With r2SCAN, we obtain for SrY2Ge2 [P4/mbm] an Im ε_inter at ħω = 0.5 eV of 18, an Im ε_inter at ħω = 0.75 eV of 15, an Im ε_inter at ħω = 1 eV of 19, an Im ε_inter at ħω = 1.25 eV of 19, an Im ε_inter at ħω = 1.5 eV of 16 and an Im ε_inter at ħω = 2 eV of 16. Calculations on FeTiZn [I4mm] with r2SCAN yield an Im ε_inter at ħω = 3 eV of 16 and an Im ε_inter at ħω = 5 eV of 7.5. With r2SCAN, we obtain for MgPt₅ScSi₂ [P4/mmm] an Im ε_inter at ħω = 3 eV of 12 and an Im ε_inter at ħω = 5 eV of 6.8. With r2SCAN, we obtain for Zn2In2Sn [P4/mbm] an Im ε_inter at ħω = 0.5 eV of 193, an Im ε_inter at ħω = 0.75 eV of 138, an Im ε_inter at ħω = 1 eV of 76, an Im ε_inter at ħω = 1.25 eV of 49, an Im ε_inter at ħω = 1.5 eV of 32 and an Im ε_inter at ħω = 2 eV of 17. With r2SCAN+rVV10, we obtain for Au₃Te₄Ti [P4̄3m] an Im ε_inter at ħω = 0.5 eV of 15, an Im ε_inter at ħω = 0.75 eV of 4.6, an Im ε_inter at ħω = 1 eV of 3.0, an Im ε_inter at ħω = 1.25 eV of 1.2, an Im ε_inter at ħω = 1.5 eV of 3.2 and an Im ε_inter at ħω = 2 eV of 16. Calculations on Al₄LaSc₅ [P4/mmm] with r2SCAN yield an Im ε_inter at ħω = 0.5 eV of 49, an Im ε_inter at ħω = 0.75 eV of 33, an Im ε_inter at ħω = 1 eV of 33, an Im ε_inter at ħω = 1.25 eV of 30, an Im ε_inter at ħω = 1.5 eV of 32 and an Im ε_inter at ħω = 2 eV of 27. With r2SCAN, we obtain for BiSr₃Zn₃ [P6₃/m] an Im ε_inter at ħω = 3 eV of 9.9 and an Im ε_inter at ħω = 5 eV of 4.6. With r2SCAN, we obtain for Ga₂Si₅Sr₄ [P2/m] an Im ε_inter at ħω = 3 eV of 9.0 and an Im ε_inter at ħω = 5 eV of 7.5.